Calculated properties

formula  space group  case  theory  result
HfZrRu2P2  P-4m2  -  LDA  average DOS within approximately ±0.2 eV of the Fermi level 1.188 states/eV per atom
La2NiSn3  Pmm2  in the La2NiGe3 lattice  BEEF-vdW  average DOS within approximately ±0.2 eV of the Fermi level 0.479 states/eV per atom
MoCo  P4/mmm  +1% (001) biaxial strain  HSE06  average DOS within approximately ±0.2 eV of the Fermi level 0.408 states/eV per atom; mean carrier speed at the Fermi energy 8.453 10⁵ m/s; energy difference ΔE with respect to the unstrained lattice 4.564 meV per atom; average of the two in-plane principal stresses (tension taken as positive) 5.958 GPa
Nb2C  P-3m1  -3.6% strain applied along the [0001] axis  rSCAN  average DOS within approximately ±0.2 eV of the Fermi level 0.442 states/eV per atom; mean carrier speed at the Fermi energy 3.349 10⁵ m/s; energy difference ΔE with respect to the unstrained lattice 23.85 meV per atom; uniaxial normal stress (compression negative) -14.84 GPa